First-principles data

r2SCAN+D3(BJ)-ATM predicts that Cd substituting for Li in RbLiMoO4 [Cc] (1 in 4) has a calculated widest gap near the Fermi level of 3.518 eV and a calculated gap between filled and empty levels of 0.634 eV.

mBJ predicts that tetragonal BaNaSF [P4/nmm, No. 129] has a calculated band gap of 5.25 eV.

r2SCAN predicts that a neutral missing Sc atom (v_Sc) (next to 2 As and 4 Sb) in orthorhombic Sc4AsSb3 [Cmmm, No. 65] (32-site supercell) has a density of states within about 0.4 eV of the Fermi level of 0.264 states/eV per atom.

GW (G₀W₀@PBE) gives trigonal H2Cd2O3 [P-3m1, No. 164] a calculated band gap of 1.78 eV.

optB88-vdW gives Al substituting for Si in BaSi2 [P4332] (1 in 32) (remark: doubtful: the moment doesn't fit the electron count, so bands are partly filled on this k-mesh) a calculated gap between filled and empty levels of 0.000 eV.

r2SCAN predicts that Ta substituting for Al in ScAlO3 perovskite [Pnma] (1 in 8) has a substitution energy of 4.34 eV.

WC predicts that a (11-20) film of RbMgCrBr6 (approximately 10 Å thick) has a calculated band gap of 0.79 eV.

r2SCAN gives the (110) monoclinic In2V2O7 surface [C2/m, No. 12] (5.1-Å-thick slab) a net moment of 0.10 μB per atom.

LDA gives rhombohedral V3Mo2 [R-3m, No. 166] (remark: doubtful: it includes the strain energy of another functional's geometry) an energy of formation of -0.11 eV per atom.

PBEsol+D3(BJ) gives monoclinic Zn2Ga2N2SO [Pm, No. 6] a calculated band gap of 0.29 eV.

HSE06 predicts that a neutral missing Mg atom (v_Mg) in trigonal CaMgGe [P31m, No. 157] (27-site supercell) has a calculated widest gap near the Fermi level of 0.418 eV and a calculated gap between filled and empty levels of 0.000 eV.

HSE06 gives neutral interstitial O (O_i) in tetragonal Ta4CuGa [P4/mcc, No. 124] (24-atom supercell, referenced to the pure elements) (remark: doubtful: it includes the strain energy of another functional's geometry) a defect formation energy of -2.77 eV.